crystal & space group & measured & theory & unit cell dimension a [Å] & lattice parameter c [Å] \\
\hline
PdPb2 & I4/mcm & a = 6.849, c = 5.833 Å (CuAl2 type, X-ray diffraction) & HSE06+D3 & 6.716 & 5.848 \\